At the r²SCAN+rVV10 with HSE06 band edges level, the Nb$_2$CS$_2$/α-In$_2$Se$_3$ monolayer (tetrahedral In down) contact (remark: this method failed a lab check: a barrier's change between two contacts, against spectra) shows a Schottky barrier Φ$_n$ of 1.314 eV and a Schottky barrier Φ$_p$ of 0.224 eV. According to r²SCAN+rVV10, R-3c Ga2O3(10-11) on C2/c CaGa4O7(20-1) has an interfacial work of separation of 1.79 J m⁻², a smallest cross-interface atomic separation of 1.80 Å and an interface dipole of 0.63 eV. At the r²SCAN with HSE06 band edges level, Ir/α-Ga$_2$O$_3$ (11-20) (remark: this method failed its lab check) shows a Schottky barrier Φ$_n$ of 1.46 eV and a Schottky barrier Φ$_p$ of 3.17 eV. When Ir on Ga2O3 (β) is measured, the Schottky barrier for electrons is 1.29 eV (n-type, e-beam evaporated contact, ideality factor 1.45, I-V). At the r²SCAN+rVV10 level, I4/mmm MoSi2(001) on P3221 CaIr2P2(10-10) (remark: this method failed a lab check: work of separation) shows an interfacial work of separation of 2.07 J m⁻². At the r²SCAN+rVV10 with HSE06 band edges level, the 2D heterostructure InSe/BiOBr shows a CBM of InSe relative to BiOBr of 0.774 eV. According to r²SCAN+rVV10 with HSE06 band edges, a Bi$_2$MoO$_6$ (100) [Pca2$_1$]/BaO (100) [Fm-3m] heterostructure has a VBM of Bi$_2$MoO$_6$ relative to BaO of -0.85 eV and a CBM of Bi$_2$MoO$_6$ relative to BaO of -1.03 eV. At the r²SCAN level, LaSn$_3$/Si (110) shows an interfacial energy per unit area (γ$_{int}$) of 0.84 J m⁻². According to r²SCAN+rVV10, TiAl (101)/Sb$_2$O$_3$ (100) (remark: this method failed its lab check) has an interfacial work of separation of 0.81 J m⁻², a W$_{ad}$ (capped at 2γ_metal) of 0.81 J m⁻² and an angle of contact of 127 degrees. According to r²SCAN, amorphous SiO$_2$/largely crystalline HfO$_2$ with a layer of Be-Ge oxide containing 75% Be and 25% Ge (remark: a learned potential made the glass) has a ΔV$_{th}$ of 0.095 V, a change in thickness on adding the layer of 1.494 Å and an excess energy per cation over the crystalline oxide of 0.516 eV. According to r²SCAN+rVV10 with HSE06 band edges, a Bi$_2$Te$_2$Se (0001) [R-3m]/SiC (110) [F-43m] heterostructure has a VBM of Bi$_2$Te$_2$Se relative to SiC of 0.50 eV. At the r²SCAN+rVV10 level, Ni$_3$C (01-12) [R-3c]/SnS (100) [Pnma] shows a smallest cross-interface atomic separation of 2.17 Å and an interface dipole of 0.80 eV. According to r²SCAN+rVV10, P4/mmm FePt(001) on Fm-3m BaO(100) has a smallest cross-interface atomic separation of 1.98 Å and an interface dipole of 3.48 eV. According to r²SCAN with hybrid band edges, a-Ga$_{0.6}$Ca$_{0.4}$O$_{1.11}$N$_{0.12}$ on GaN (remark: a learned potential made the glass) has a valence band discontinuity (hole barrier) of 0.731 eV. According to r²SCAN with HSE06 band edges, RhGa/O-terminated diamond (111) (remark: this method failed its lab check) has a Schottky barrier Φ$_n$ of 4.30 eV and a Schottky barrier Φ$_p$ of 1.00 eV. According to r²SCAN+rVV10, Aem2 Ta3S2(010) on I4/mmm NbGa3(001) has an interfacial work of separation of 0.83 J m⁻², a smallest cross-interface atomic separation of 2.45 Å and a work function difference (Ta$_3$S$_2$ minus NbGa$_3$) of 0.54 eV. At the r²SCAN+rVV10 with HSE06 band edges level, I4/mmm Gd2BiO2(101) on Fm-3m Na2Se(110) (remark: this method failed a lab check: a barrier's change between two metals on one substrate; 4f levels left out) shows a Schottky barrier Φ$_n$ of 0.68 eV and a Schottky barrier Φ$_p$ of 2.27 eV.